Simulation summary

LDA predicts that cubic rocksalt (B1) AlN with zinc and germanium substituting 4.17% and 4.17% of the cations, respectively (stress-free, one quasi-random Al44Zn2Ge2N48 cell) (remark: not checked against measurements) has a lattice parameter a of 4.029 angstrom.

rev-vdW-DF2 gives an ordered monolayer of C6H6O (R-OH → RO* + ½ H2, R = phenyl) on bare Al(111) (4.84 molecules per nm², 2 per cell) (remark: this kind of calculation missed its lab check; such tilts were far too large) an average angle between the molecular tails and the surface normal of 19 °.

r2SCAN gives As1 In1 (F-43m, No. 216) (under a constant hydrostatic tension of 2 GPa, in tension along [111], other stresses relaxed, stress and strain counted from the hydrostatic state) (remark: not checked against measurements) a theoretical tensile strength, taken at the first true-stress peak of 8.03 GPa and an engineering tensile strain at peak stress of 14.1 %.

rev-vdW-DF2 predicts that the reaction Ru(acac)2(CO)2* + O* → Ru(CH3C(O)CHC(CH2)O)(acac)(CO)2* + OH* on Ru(0001) precovered with 5.0 O per nm² (1.59 nm² cell, acac: acetylacetonate) (remark: this method missed its lab check on clean surfaces' barriers; the clean surface's cell may differ in width) has a difference in gas-referenced transition-state energy between the covered and clean surfaces (covered − clean) of 0.67 eV.

transition-state theory on HSE06-D3(BJ)//r2SCAN+rVV10 with a ωB97M-V cluster correction predicts that the reaction Ge-O-H* + ZrCl4 → Ge-O-ZrCl3* + HCl (next cycle's ligand exchange; following O-H* + GeCl4 → O-GeCl3* + HCl and then O-GeCl3* + H2O → O-GeCl2(OH)* + HCl and then O-GeCl2(OH)* + H2O → O-GeCl(OH)2* + HCl and then O-GeCl(OH)2* + H2O → O-Ge(OH)3* + HCl; the grafted Ge is bonded to one O of the surface) on α-cristobalite SiO2(101) with 4.9 single silanols per nm² (1.63 nm² cell) (remark: r2SCAN+rVV10 missed its lab check on barriers; a lower path may exist; the products lie above the transition state) has a log10 of the rate constant (s⁻¹) for reaction from the adsorbed state at 100 °C of -0.9, a log10 of the rate constant (s⁻¹) for reaction from the adsorbed state at 200 °C of 2.0, a log10 of the rate constant (s⁻¹) for reaction from the adsorbed state at 300 °C of 3.8 and a log10 of the rate constant (s⁻¹) for reaction from the adsorbed state at 400 °C of 5.1.

HSEsol gives a nearest-neighbor Sn(Hf)–Lu(Hf) pair in monoclinic HfO2 (in its lowest form at each charge) (remark: not checked against measurements) a relaxation volume in charge state +1 with the Fermi level at the valence band maximum of 7.3 Å³ and a relaxation volume (charge state +1, electron reservoir at the CBM) of 9.2 Å³.

r2SCAN+rVV10 gives the reaction Ni(NMe2)* + F* + HNMe2(g) → Ni(NMe2)2* + HF(g) at a top Ni atom (originally bonded to 5 F) on NiF2(110) slab (1.20 nm² cell) (remark: not checked against measurements) a ΔE_uptake of the ligand of 1.46 eV.

HSE06 predicts that a Ca(Si) center in 4H-SiC (4H polytype, charge 0, spin 1, on the quasi-cubic site of Si, about Cs symmetry, nucleus: C with 3 Si at 1.81 to 1.82 Å and 1 Ca at 2.23 Å, 3.72 Å from the atom with the most spin) has a smallest-magnitude principal value of the ¹³C hyperfine tensor of -0.48 MHz, a middle principal component of the carbon-13 HFC tensor (ordered by magnitude) of -0.67 MHz, a principal ¹³C hyperfine coupling constant of largest magnitude of 22.9 MHz and a part of the ¹³C hyperfine constant a_iso due to core-electron spin polarization of -8.98 MHz.